crystal	method	remark	thermochemical threshold at 0 K [eV]
gas-phase dissociative electron attachment e⁻ + GeH3(NEtMe) → GeH3 + NEtMe⁻	CCSD(T)//ωB97X-D3(BJ)	not checked against measurements	2.43
dissociative ionization of gaseous Te(NH2)2 to Te(NH2)⁺ + NH2 + 2e⁻ by electron impact	B2GP-PLYP-D3(BJ)//ωB97X-D3(BJ)	not checked against measurements; a ground state's spin is unsure	10.34
gas-phase electron-impact dissociative ionization GeI3 + e⁻ → I⁺ + GeI2 + 2e⁻	B2GP-PLYP-D3(BJ)//ωB97X-D3(BJ)	not checked against measurements	11.38
reaction AlFI2(g) + e⁻ → AlI2⁻(g) + F(g)	B2GP-PLYP-D3(BJ)//ωB97X-D3(BJ)	not checked against measurements	3.84
dissociative (e,2e) reaction of gas-phase CrH yielding Cr⁺ and atomic H	ωB97M-V//ωB97X-D3(BJ)	not checked against measurements	9.02
the gas-phase ion-pair formation e⁻ + SeH(vinyl) → SeH⁻ + C2H3⁺ + e⁻	CCSD(T)//ωB97X-D3(BJ)	not checked against measurements	9.57
reaction InH2F(g) + e⁻ → InHF⁻(g) + H(g)	CCSD(T)//ωB97X-D3(BJ)	not checked against measurements	0.91
gas-phase EI fragmentation FeOBr2 + e⁻ → [FeBr2]⁺ + O + 2e⁻	r²SCAN-D4//ωB97X-D3(BJ)	not checked against measurements; the double hybrid and the other functionals disagree	12.55